First-principles data

[DFT-r2SCAN] V4SbSe8(001) surface in F-43m, no. 216, 10.2 Å thick: D(E) averaged from about 0.2 eV below to about 0.2 eV above E_F = 0.342 states/eV per atom, spin polarisation near the Fermi level = 66.87 %, maximum site-projected spin moment = 2.007 Bohr magnetons
[DFT-r2SCAN] CsMoTeO6 in P312, (11-20) surface, 8.0 Å film: D(E) averaged from about 0.2 eV below to about 0.2 eV above E_F = 0.209 states/eV per atom
[r2SCAN+SOC] Ti2Te3(100) surface in C2/m, no. 12, 12.0 Å thick: D(E) averaged from about 0.2 eV below to about 0.2 eV above E_F = 0.647 states/eV per atom
[DFT-PBEsol] Nb2CSi(11-20) surface in P6_3/mmc, no. 194, 6.4 Å thick: D(E) averaged from about 0.2 eV below to about 0.2 eV above E_F = 0.522 states/eV per atom
[DFT-r2SCAN] Sc2FeSi2 in C2/m: D(E) averaged from about 0.2 eV below to about 0.2 eV above E_F = 0.586 states/eV per atom
[optPBE-vdW] Y6Zn5Al(010) surface in Cmmm, no. 65, 7.5 Å thick: D(E) averaged from about 0.2 eV below to about 0.2 eV above E_F = 0.898 states/eV per atom
[HSE12s] LaHfAu2Ga2 in P-6m2: D(E) averaged from about 0.2 eV below to about 0.2 eV above E_F = 0.626 states/eV per atom
[MVS] YbIn3(111) surface in Pm-3m, no. 221, 5.3 Å thick (remark: doubtful): D(E) averaged from about 0.2 eV below to about 0.2 eV above E_F = 0.331 states/eV per atom
[rev-vdW-DF2] AgCu3, (110)-oriented film, ~8 Å slab cut parallel to the {100} planes of the cubic parent structure (remark: doubtful): D(E) averaged from about 0.2 eV below to about 0.2 eV above E_F = 0.354 states/eV per atom
[DFT-PBEsol] CaPtSi in P21/c, (010) surface, 11.5 Å film: D(E) averaged from about 0.2 eV below to about 0.2 eV above E_F = 0.392 states/eV per atom
[HISS] Mg3RhAl3Si2(10-10) surface in P-62m, no. 189, 5.8 Å thick: D(E) averaged from about 0.2 eV below to about 0.2 eV above E_F = 0.390 states/eV per atom
[DFT-r2SCAN] Sc2Ir6B(111) surface in Fm-3m, no. 225, 4.6 Å thick: D(E) averaged from about 0.2 eV below to about 0.2 eV above E_F = 0.647 states/eV per atom
[vdW-DF3-opt1] Sc5Si2Te2(110) surface in Cmce, no. 64, 12.9 Å thick: D(E) averaged from about 0.2 eV below to about 0.2 eV above E_F = 1.063 states/eV per atom
[DFT (LDA)] ZnSnSbBi(11-20) surface in R3m, no. 160, 9.1 Å thick: D(E) averaged from about 0.2 eV below to about 0.2 eV above E_F = 0.130 states/eV per atom
[DFT (LDA)] AuBi2Sb(10-10) surface in R-3m, no. 166, 5.0 Å thick: D(E) averaged from about 0.2 eV below to about 0.2 eV above E_F = 0.305 states/eV per atom
[DFT-PBEsol] TiNi5Cu2(100) surface in I4/mmm, no. 139, 9.0 Å thick: D(E) averaged from about 0.2 eV below to about 0.2 eV above E_F = 0.817 states/eV per atom
[DFT-r2SCAN] Ti7Mn2 in C2/m: D(E) averaged from about 0.2 eV below to about 0.2 eV above E_F = 0.906 states/eV per atom
[DFT (LDA)] MoCo3Si5 in P3m1, (11-20) surface, 3.8 Å film: D(E) averaged from about 0.2 eV below to about 0.2 eV above E_F = 0.630 states/eV per atom
[r2SCAN+D3(BJ)+SOC] HgBi2 in P-3m1, no. 164: D(E) averaged from about 0.2 eV below to about 0.2 eV above E_F = 0.419 states/eV per atom
[DFT-r2SCAN] Pt5Zn4Ga in P4/mmm, (101) surface, 11.2 Å film: D(E) averaged from about 0.2 eV below to about 0.2 eV above E_F = 0.300 states/eV per atom
[DFT-r2SCAN] TiAgAl2(110) surface in P4mm, no. 99, 8.4 Å thick: D(E) averaged from about 0.2 eV below to about 0.2 eV above E_F = 0.595 states/eV per atom
[DFT-HSE06] Ag3Cu2(110) surface in I4/mmm, no. 139, 4.0 Å thick (remark: doubtful): D(E) averaged from about 0.2 eV below to about 0.2 eV above E_F = 0.216 states/eV per atom
[DFT-PBEsol] PuRu in Pm-3m, (110) surface, 9.4 Å film (remark: doubtful): D(E) averaged from about 0.2 eV below to about 0.2 eV above E_F = 2.805 states/eV per atom, spin polarisation near the Fermi level = 74.12 %, maximum site-projected spin moment = 4.810 Bohr magnetons
[DFT-HSE06] Y3Ni2AuIn3(10-10) surface in P-62m, no. 189, 19.5 Å thick (remark: doubtful): D(E) averaged from about 0.2 eV below to about 0.2 eV above E_F = 0.466 states/eV per atom